DFT results

compound & symmetry & case & method & remark & result \\
\hline
metal–insulator–metal stack of o-Hf$_{0.5}$Zr$_{0.5}$O$_{2}$ and two W(001) contacts, enriched in oxygen by 6.0 atoms per nm² & - & Hf atom (bonded to 6 O at 2.01 to 2.23 Å; 2.1 Å from the defect's centre; 3.1 Å into the orthorhombic Hf0.5Zr0.5O2 from the electrode's outer plane that the polarization points away from) at an O vacancy (1.4 Å outside the electrode's outer plane that the polarization points away from) in a stack & r²SCAN ΔSCF & atoms' shifts narrowly missed their lab check; one small model of the interface; the stack has a lower, rebuilt form; atoms move off their sites; the defect has rebonded away from its first site; the shift's zero is unsure by a few tenths of an eV; the frozen core made Hf's shifts 21% too large in test molecules & Hf 4f BE shift with respect to the mean pristine orthorhombic Hf$_{0.5}$Zr$_{0.5}$O$_{2}$ line between 3 and 5.5 Å from the metal -0.32 eV \\
HfZrO$_{4}$ & Pc & Ta–vacancy defect pair (Ta$_\text{Hf}$–Va$_\text{O}$), polar orthorhombic phase, Hf and Zr in alternate (001) planes, charge +1, on the O site with 2 Hf at 2.13 to 2.25 Å and 2 Zr at 2.13 to 2.26 Å, atom: Hf with 6 O at 2.01 to 2.23 Å, 2.3 Å from the defect & HSE06 ΔSCF on r²SCAN geometries & such values missed their lab check, which had only other elements; the frozen core may make Hf's shifts 10 to 20% too large & change in hafnium 4f binding energy from its perfect-crystal value -0.28 eV \\
a-HfO$_{2}$ on a-InGa$_{3}$Zn$_{2}$O$_{8}$ & - & Hf atom (bonded to 6 O at 2.01 to 2.25 Å and 1 F at 2.20 Å; bonded to the added F; 0.2 Å into the amorphous HfO2 from the interface) at an O vacancy with added 2 F (charge +2; 1.5 Å into the amorphous HfO2 from the interface) in a stack & HSE06 ΔSCF & atoms' shifts narrowly missed their lab check; one small model of the interface; includes a wider rearrangement of the stack; the frozen core made Hf's shifts 21% too large in test molecules & Hf 4f binding energy shift relative to the average inside the defect-free amorphous HfO$_{2}$ -0.04 eV \\
monoclinic HfO2(010) between Pt(111) electrodes & - & Hf atom (bonded to 6 O at 2.01 to 2.23 Å and 1 Pt at 3.43 Å; 2.2 Å from the defect's centre; 2.6 Å into the monoclinic HfO2(010) from the electrode's outer plane) at an O vacancy (4.1 Å into the monoclinic HfO2(010) from the electrode's outer plane) in a stack & r²SCAN ΔSCF & atoms' shifts narrowly missed their lab check; one small model of the interface; atoms move off their sites; the defect has rebonded away from its first site; the shift's zero is unsure by a few tenths of an eV; the frozen core made Hf's shifts 21% too large in test molecules & ΔE$_{B}$(Hf 4f) with respect to the mean E$_{B}$ 3 to 5.5 Å from the metal in monoclinic HfO$_{2}$(010) without the defect -0.22 eV \\
amorphous HfO2 on monolayer WS2 & - & Hf atom (bonded to 7 O at 2.03 to 2.26 Å; 2.7 Å from the defect's centre; 4.8 Å into the amorphous HfO2 from the interface) at interstitial H (charge +1; 5.8 Å into the amorphous HfO2 from the interface) in a stack & HSE06 ΔSCF on HSE06+D3(BJ) geometries & atoms' shifts narrowly missed their lab check; one small model of the interface; the frozen core made Hf's shifts 21% too large in test molecules & Hf 4f binding energy shift relative to the average inside the defect-free amorphous HfO$_{2}$ 0.32 eV \\
HfO$_{2}$/SiO$_{2}$ gate stack on Si(001) & - & Hf atom (bonded to 6 O at 2.02 to 2.31 Å; 2.2 Å from the defect's centre; 1.3 Å into the amorphous HfO2 from the SiO2/HfO2 interface nearest the channel's upper face) at an O vacancy (charge +2; 0.1 Å into the amorphous HfO2 from the SiO2/HfO2 interface nearest the channel's upper face) in a stack & PBEsol ΔSCF on HSE06 geometries & atoms' shifts narrowly missed their lab check; one small model of the interface; includes a wider rearrangement of the stack; atoms move off their sites; without the defect, a final state kept from drawing electrons into an empty level; a final state kept from drawing electrons into an empty level; the frozen core made Hf's shifts 21% too large in test molecules & Hf 4f CLS vs. the same atom with the defect absent 0.34 eV; Hf 4f binding-energy shift excluding final-state screening, vs. the same atom with no defect 0.29 eV; Hf 4f chemical shift due to final-state effects, relative to the same atom in the defect-free system 0.05 eV \\
interface model of monoclinic HfO$_{2}$(001) on a-SiO$_{2}$ & - & Hf atom (bonded to 4 O at 1.94 to 2.23 Å and 1 Hf at 3.23 Å; 1.7 Å from the defect's centre; 1.0 Å into the monoclinic HfO2 from the interface) at an O vacancy (charge 0; 0.8 Å into the monoclinic HfO2 from the interface) in a stack & HSE06 ΔSCF & atoms' shifts narrowly missed their lab check; one small model of the interface; the frozen core made Hf's shifts 21% too large in test molecules & Hf 4f XPS peak shift on the binding-energy scale, measured from the mean position inside the defect-free monoclinic-phase HfO$_{2}$ -0.77 eV \\
hexagonal La$_{2}$O$_{3}$ & - & Al–Hf defect pair (Al$_\text{La}$–Hf$_\text{La}$), charge -1, atom: Hf with 5 O at 2.04 to 2.34 Å and 1 Al at 3.14 Å, part of the defect & HSE06 ΔSCF on r²SCAN geometries & such values missed their lab check, which had only other elements; the frozen core may make Hf's shifts 10 to 20% too large & ΔE$_{B}$(Hf 4f) relative to Hf_La (q = +1) -1.52 eV \\
monoclinic HfO$_{2}$ & P2$_{1}$/c & Ca–S defect pair (Ca$_\text{Hf}$–S$_\text{O}$), charge -2, on the O site with 3 Hf at 2.04 to 2.14 Å, atom: Hf with 6 O at 2.06 to 2.22 Å and 1 S at 2.40 Å, 2.4 Å from the defect & r²SCAN ΔSCF & such values missed their lab check, which had only other elements; the frozen core may make Hf's shifts 10 to 20% too large & change in hafnium 4f binding energy from its perfect-crystal value -0.68 eV; initial-state component of the hafnium 4f XPS chemical shift, referenced to the defect-free host -0.49 eV; final-state contribution to the Hf 4f core-level shift relative to the perfect crystal -0.19 eV \\
a-HfO$_{2}$ on a-InGaZnO$_{4}$ & - & Hf atom (bonded to 6 O at 2.03 to 2.19 Å; 3.4 Å from the defect's centre; 0.1 Å into the amorphous InGaZnO4 from the interface) at an O vacancy with added H (charge +3; 2.7 Å into the amorphous HfO2 from the interface) in a stack & PBEsol ΔSCF on HSE06 geometries & atoms' shifts narrowly missed their lab check; one small model of the interface; includes a wider rearrangement of the stack; atoms move off their sites; the passivant doesn't stay bonded at the defect; the frozen core made Hf's shifts 21% too large in test molecules; the band offset between the layers probably has the wrong sign & Hf 4f binding energy shift relative to the average inside the defect-free amorphous HfO$_{2}$ 0.31 eV; initial-state contribution to the Hf 4f core-level shift relative to the mean line position inside defect-free amorphous HfO$_{2}$ 0.23 eV; final-state contribution to the Hf 4f core-level shift relative to the mean line inside defect-free amorphous HfO$_{2}$ 0.08 eV \\
cubic Y$_{2}$O$_{3}$ & Ia-3 & Hf–Hf defect pair (Hf$_\text{Y}$–Hf$_\text{Y}$), charge 0, on the Y site with 6 O at 2.25 to 2.33 Å, atom: Hf with 5 O at 2.06 to 2.34 Å, part of the defect & r²SCAN ΔSCF & such values missed their lab check, which had only other elements; the frozen core may make Hf's shifts 10 to 20% too large & ΔE$_{B}$(Hf 4f) relative to Hf_Y (q = +1) -1.55 eV; Hf 4f BE shift due to initial-state effects, relative to the Hf-on-Y defect at q = +1 -0.96 eV; final-state contribution to the Hf 4f core-level shift relative to Hf on the Y site in charge state +1 -0.59 eV \\
α-quartz SiO$_{2}$ & - & Hf–Cu defect pair (Hf$_\text{Si}$–Cu$_\text{i}$), charge +1, atom: Hf with 4 O at 1.90 to 1.98 Å, part of the defect & HSE06 ΔSCF on r²SCAN geometries & such values missed their lab check, which had only other elements; the frozen core may make Hf's shifts 10 to 20% too large & ΔE$_{B}$(Hf 4f) relative to Hf_Si (q = 0) 1.19 eV \\